PBEsol ΔSCF on r2SCAN geometries gives N substituting for O in rutile germanium(IV) oxide (space group P4₂/mnm, No. 136) (charge -1, atom: Ge with 1 N at 1.82 Å and 5 O at 1.90 to 1.94 Å, 1.8 Å from the defect) (remark: such values missed their lab check) a Ge 2p BE shift vs. pristine crystal of -0.86 eV.

r2SCAN-D4/SMD//B3LYP-D4 gives H₂SO₄-mediated Si–O bond scission in the SiO₂ model cluster Si(OH)₃-OSiH₃ in water (3 more waters included explicitly, 1 mol dm⁻³ etchant with its components already associated, proceeds associatively) (remark: this method missed its lab check; the change with temperature is unreliable) a log10 k (Eyring, per bond, k in s⁻¹, 80 °C, 1 M preassociated etchant) of 1.4 and a log10 k (Eyring, per bond, k in s⁻¹, 160 °C, 1 M preassociated etchant) of 1.6.

LAK on r2SCAN geometries gives an O atom (bonded to 3 Ga and 1 Zn; to 3 Ga without the defect; 3.06 Å from the defect) at an O vacancy holding two H (charge +2; as one H on metal and a hydroxyl; the missing O was bonded to 3 Zn; nearest metals Zn at 1.8 Å, Zn at 2.2 Å, Zn at 2.5 Å, Zn at 3.2 Å and In at 3.7 Å) in amorphous InGaZnO₄ quenched at 270 K/ps (remark: such values missed their lab check; a learned potential made the glass) a ¹⁷O C_Q of 2.80 MHz.

DFT (LDA) gives wurtzite GaN with Sc on 33.3% of the cation sites ((0001) film at +2% biaxial strain, one quasi-random Ga32Sc16N48 cell, single domain) (remark: not checked against measurements) a piezoelectric stress constant e33 of 2.63 C/m2, a piezoelectric stress constant e31 of -0.51 C/m2, a piezoelectric stress constant e15 of -0.17 C/m2 and an effective piezoelectric stress coefficient e31,f of a clamped film of -2.25 C/m2.

r2SCAN+rVV10 gives one N2 molecule in phosphosilicate glass with one P to eight Si (modelled as Si32P4O74) (remark: not checked against measurements; the glass is a bond-switching model) an E(host + gas) − E(host) − E(free gas) at the most stable site (median of 5 cells) of -0.27 eV and a zero-point-corrected solution energy at the lowest-energy site (gas-phase reference, negative when bound, median over 5 cells) of -0.25 eV.

HSE06+D3(BJ)//r2SCAN+rVV10 predicts that 2-atom Co cluster on α-SiO₂(101) (cristobalite) with a surface F density of 4.9 nm⁻² (lowest-energy geometry found, no chemical reaction with the support) (remark: the same calculation in r2SCAN+rVV10 missed its lab check) has an E_b/n relative to isolated adatoms (positive = attractive) of 0.75 eV, a single-atom removal energy, referenced to an isolated adatom on the surface of 1.51 eV and a cohesive energy per atom of the adsorbed cluster, including its bonding to the surface, vs. free atoms (positive = bound) of 0.84 eV.

DFT (LDA) gives P42/nmc-phase HfO₂ whose cation sites are 6.25% Al and whose O sites are 1.56% vacant, the vacancies compensating the dopant (epitaxially strained to the (111) plane of the polar phase at +1% biaxial strain, in its own lowest-energy orientation, single Hf₃₀Al₂O₆₃ SQS) (remark: not checked against measurements; the tetragonal cell is distorted, and is tetragonal only on average) a min(a_pc, b_pc, c_pc) of 5.009 angstrom, a median of the three pseudocubic lattice parameters of 5.018 angstrom and a pseudocubic long-axis length of 5.154 angstrom.

ωB97M-V without VV10//ωB97X-D3(BJ) gives gaseous Zr(MeCp)2Me (name: methylbis(methylcyclopentadienyl)zirconium) (remark: not checked against measurements) a static isotropic electronic polarizability α_iso of 27.0 Å³.